Calculated properties

- BaCuB2O5 (space group C2): r2SCAN+U ΔH_f -2.49 eV atom⁻¹
- BeNaAsO₄ (space group No. 82): r2SCANh ΔH_f -2.10 eV atom⁻¹